Computed values

With DFT (PBEsol), we obtain for Rb2Ge2Se5 in P21/c, no. 14 a calculated lowest direct bandgap of 1.868 eV.

With r²SCAN-L, we obtain for SnTi2N in P63/mmc, no. 194 a mean atomic volume of 14.6 A^3/atom.

Calculations on Co2ScBa3O9 in P-3m1, no. 164 with DFT (PBEsol) (remark: doubtful) yield a formation energy per atom of -2.17 eV per atom.

Calculations on InTlHf2Sc4 in P4/mmm, no. 123 (+0.75% equibiaxial strain in (001)) with HSE06 hybrid DFT yield a DOS near EF (about ±0.4 eV) of 0.774 states/eV per atom, an E_strained − E_unstrained of 0.545 meV per atom and a mean in-plane stress σ∥ (positive = tensile) of 0.500 GPa.

With DFT (PBEsol), we obtain for Al3Te2Se2 in C2/m (+0.75% biaxial strain in the (100) plane) a DOS near EF (about ±0.2 eV) of 0.222 states/eV per atom, an E_strained − E_unstrained of 0.816 meV per atom and a mean in-plane stress σ∥ (positive = tensile) of 0.784 GPa.

With vdW-DF, we obtain for LaAuS2 in Pnnm a formation energy per atom of -1.57 eV per atom.

Calculations on AlTiO3 in R-3, no. 148 with HSE06 hybrid DFT yield a magnetic moment per atom of 0.20 μB per atom.

Calculations on antiperovskite InLa3N in Pm-3m, no. 221 (+3% equibiaxial strain in (001)) with SCAN yield a DOS near EF (about ±0.2 eV) of 0.453 states/eV per atom, an E_strained − E_unstrained of 20.00 meV per atom and a mean in-plane stress σ∥ (positive = tensile) of 3.884 GPa.

Calculations on Ir5CoAl4 in P4/mmm (at 5 GPa) with DFT (PBEsol) yield a lattice constant a of 2.953 Å, a cell length c of 14.88 Å, a theoretical density of 14.44 g/cm^3, a mean distance to the closest neighbouring atom of 2.546 Å, a smallest first-neighbour distance of aluminum of 2.527 Å and a longest Al bond length in the first coordination shell of 3.017 Å.

Calculations on KRbSe2O8F2 in P1 with r2SCAN meta-GGA yield a longest Rb bond length in the first coordination shell of 3.093 Å.

Calculations on C12H14Cl4N4O2Pt in P-1, no. 2 (under 3 GPa) with HSE06+D3(BJ) yield a calculated VBM–CBM gap of 2.75 eV.

Calculations on Ge9C in I-4 with DFT (PBEsol) yield a mean atomic volume of 20.2 A^3/atom.

Calculations on Fe14AlGe in Cmmm with GAM yield a DOS near EF (about ±0.4 eV) of 0.712 states/eV per atom, a spin polarization P close to the Fermi level of -46.28 % and a maximum local spin moment of 2.630 μ_B.

With DFT-LDA, we obtain for C8H7BrO2 in P-1 a calculated VBM–CBM gap of 2.33 eV.

When unstrained BaMoO4 (scheelite, I41/a) is measured, a = 5.56, c = 12.76 Å and the density is 4.975 g/cm³. Calculations on scheelite-type barium molybdate in I41/a, no. 88 (-1.5% strain applied along the [100] axis) with HSE06 hybrid DFT yield a cell length c of 12.83 Å, a theoretical density of 4.906 g/cm^3, a mean distance to the closest neighbouring atom of 1.926 Å, a smallest first-neighbour distance of barium of 2.753 Å, a longest Ba bond length in the first coordination shell of 2.792 Å and an average lateral strain of 0.561 %.

With HSE06+D3, we obtain for C5H4N2O3Se2 in P-1, no. 2 (under 2 GPa) a calculated VBM–CBM gap of 2.89 eV.